Simulation summary

We ran TASK on complex of one oxygen vacancy and 2 hydrogen atoms near the a-HfO$_{2}$/a-InGa$_{3}$Zn$_{2}$O$_{8}$ interface (a-HfO$_{2}$ side of interface 1, d = 1.0 Å) (remark: one site in one model; one charge is only metastable; the same calculation in HSE06 missed its lab check) and found that its defect level (+2/0) above E$_{V}$ of a-InGa$_{3}$Zn$_{2}$O$_{8}$ is 2.81 eV.
When hydrogen interstitial close to the amorphous Al$_{2}$O$_{3}$/amorphous InGa$_{3}$Zn$_{2}$O$_{8}$ interface (depth of 0.6 Å in amorphous InGa$_{3}$Zn$_{2}$O$_{8}$ from interface 1, 1 O neighbor(s) in charge state +1, 1 Ga and 1 Zn neighbor(s) in charge state -1) is calculated with HSE06 (remark: one site in one model; one charge is only metastable; its depth differs with its charge; this method missed its lab check), the defect level (+1/-1) above E$_{V}$ of a-InGa$_{3}$Zn$_{2}$O$_{8}$ is 3.92 eV, the energy from the +1/-1 transition level up to the amorphous InGa$_{3}$Zn$_{2}$O$_{8}$ CBM is -1.06 eV, the defect level (+1/-1) above E$_{V}$ of a-Al$_{2}$O$_{3}$ is 3.66 eV and the energy from the +1/-1 transition level up to the amorphous Al$_{2}$O$_{3}$ CBM is 1.78 eV.